r2SCAN+rVV10 run on RbK3ZnSb2 (P6_3/mmc) finished: rubidium electric field gradient (Vzz) = 0.40 ×10²¹ V/m², electric field gradient asymmetry η at the rubidium nucleus = 0.01, magnitude of e²qQ/h at the Rb site = 1.29 MHz, highest Rb NQR frequency = 0.646 MHz, zinc electric field gradient (Vzz) = -14.7 ×10²¹ V/m², electric field gradient asymmetry η at the zinc nucleus = 0.00